Calculated properties

| Crystal | Functional | Remark | Result |
|---|---|---|---|
| film of rock-salt magnesium oxide (100) on cubic zinc selenide (100), fit 2 | r2SCAN+rVV10 | - | ideal work of separation 0.698 J/m²; shortest distance across the interface 2.04 Å; interface dipole -1.65 eV |
| film of bcc cesium(100) on cubic LaPd₃(100), fit 2 | r2SCAN+rVV10 | - | ideal work of separation 1.51 J/m²; shortest distance across the interface 3.28 Å; contact potential -2.74 eV |
| Fm-3m ThP(100) on Fd-3m Ge(110), fit 2 | r2SCAN+rVV10 | this method failed a lab check: work of separation | ideal work of separation 1.52 J/m² |
| film of cubic lithium bromide (100) on rhombohedral yttrium oxyfluoride (0001) | r2SCAN+rVV10 | - | ideal work of separation 0.273 J/m²; shortest distance across the interface 1.91 Å; interface dipole 0.775 eV |